Crystal & Method & Length of the Te-O bond to the dissociating ligand before dissociation [Å] & Total Mayer-Wiberg bond order to the leaving ligand & k$_{rel}$ (relaxed force constant) of the bond undergoing dissociation [N/m] & net Bader charge on the leaving group in the reactant [e] & Vertical electronic dissociation energy (unrelaxed fragments) [kJ/mol] \\
\hline
the gas-phase reaction TeCl(OEt) → TeCl + OEt & PBE0-D3(BJ) & 1.931 & 0.86 & 344 & -0.53 & 254 \\
the gas-phase reaction Te(OiPr)2 → Te(OiPr) + OiPr & PBE0-D3(BJ) & 1.943 & 0.82 & 323 & -0.56 & 259 \\
gas-phase reaction TeH(OSiMe3) → TeH + OSiMe3 & PBE0-D3(BJ) & 1.950 & 0.81 & 329 & -0.57 & 281 \\